DFT results

α-quartz SiO2(0001) (9.7 geminal silanols per nm²) with 9.7 OH per nm² replaced by Cl, one impact of a neutral 25 eV Ar atom, normal incidence, impact parameter 1.93 Å to Cl (0.7 Å above the top) and 0.54 Å to O (1.4 Å below the top), slab at 0 K, at the instant of peak force on the projectile | PBEsol on r2SCAN geometries (remark: not checked against measurements; one trajectory, not a mean) | potential energy (relative to the slab at rest and the projectile far away) 10.17 eV
bare W(110), one impact of a neutral 5 eV F atom, incident along the normal, on a line that passes 0.87 Å from W at the top and 0.84 Å from W 2.1 Å below the top, slab at 0 K, at the moment of the greatest force on the projectile | PBEsol on r2SCAN geometries (remark: not checked against measurements; one trajectory, not a mean) | potential energy (relative to the slab at rest and the projectile far away) 1.88 eV
Si(100)-(2×1) with Br-saturated dimers (1 Br on each dimer Si), one impact of a neutral 5 eV F atom, perpendicular incidence, path 0.93 Å from Br lying 2.1 Å above the top and 0.70 Å from Si lying at the top itself, slab temperature 0 K, at the time of largest force on the projectile | r2SCAN+rVV10 on r2SCAN geometries (remark: not checked against measurements; one trajectory, not a mean) | potential energy (relative to the slab at rest and the projectile far away) 2.32 eV
dimerized Si0.5Ge0.5(100) (2×1) with one Cl adsorbed on every dimer atom, one impact of a neutral 50 eV Ar atom, normal incidence, impact parameter 1.58 Å to Cl (1.9 Å above the top) and 1.82 Å to Si (2.5 Å below the top), slab at 0 K, at the instant of peak force on the projectile | PBEsol on r2SCAN geometries (remark: not checked against measurements; one trajectory, not a mean) | potential energy (relative to the slab at rest and the projectile far away) 26.11 eV